Simulation summary

At the B3LYP-D4/C-PCM with no outer waters level, aqueous [Ti(C6H6O7)(OH)(H2O)2] (distorted octahedral, doublet, ligand bound by 1 alcohol OH and 2 carboxyl O, protonated at carboxyl O and coordinated alcohol O; ligand, in any protonation state: citrate) shows a min. Ti–O bond length (ligand carboxyl O) of 2.021 angstrom, a longest Ti–O(carboxyl) bond length of 2.075 angstrom, a d(Ti–OH, ligand alcohol) of 2.225 angstrom, a bond distance between titanium and the hydroxyl oxygen of 1.844 angstrom, a length of the shortest Ti–OH₂ bond of 2.125 angstrom and a longest Ti–O(H2O) bond of 2.146 angstrom.